DFT results

1. Cd2Pd3O8 in R-3m, rhombohedral: r2SCAN shifted to the HSE06 gap refractive index in the long-wavelength limit 2.56, ε_inf 6.57, refractive index at 589 nm 2.76, Δn (long-wavelength limit) 0.157, birefringence at 589 nm 0.164, threshold energy for direct absorption of 1 per micrometer 2.77 eV
2. Mg2ScMoO6 in P1: r2SCAN+U shifted to the HSE06 gap refractive index in the long-wavelength limit 2.14, ε_inf 4.60, refractive index at 589 nm 2.28, Δn (long-wavelength limit) 0.064, birefringence at 589 nm 0.219, threshold energy for direct absorption of 1 per micrometer 2.02 eV
3. C10H20ClNO3 in Cc, monoclinic: r2SCAN+rVV10 shifted to the HSE06 gap refractive index in the long-wavelength limit 1.61, ε_inf 2.58, refractive index at 589 nm 1.62, Δn (long-wavelength limit) 0.031, birefringence at 589 nm 0.032, Abbe number 67
4. K3PdHS2O6Cl2 in Cmc2_1, orthorhombic: r2SCAN shifted to the HSE06 gap refractive index in the long-wavelength limit 1.73, ε_inf 2.99, refractive index at 589 nm 1.78, Δn (long-wavelength limit) 0.139, birefringence at 589 nm 0.176, Abbe number 20
5. RbLiNpS3 in Cmcm: r2SCAN+rVV10 shifted to the HSE06 gap refractive index in the long-wavelength limit 2.17, ε_inf 4.72, refractive index at 589 nm 2.28, Δn (long-wavelength limit) 0.205, birefringence at 589 nm 0.253, Abbe number 12
6. K2AsHF6 in P1, triclinic: r2SCAN shifted to the HSE06 gap refractive index in the long-wavelength limit 1.43, ε_inf 2.04, refractive index at 589 nm 1.44, Δn (long-wavelength limit) 0.059, birefringence at 589 nm 0.063, Abbe number 55
7. AgCd2ZnF8 in P-1, triclinic: r2SCAN shifted to the HSE06 gap refractive index in the long-wavelength limit 1.62, ε_inf 2.63, refractive index at 589 nm 1.67, Δn (long-wavelength limit) 0.137, birefringence at 589 nm 0.199, Abbe number 11
8. LiAgGa2Te4 in I-4, tetragonal: r2SCAN+rVV10 shifted to the HSE06 gap refractive index in the long-wavelength limit 2.80, ε_inf 7.82, refractive index at 589 nm 3.33, Δn (long-wavelength limit) 0.002, birefringence at 589 nm 0.018, threshold energy for direct absorption of 1 per micrometer 2.10 eV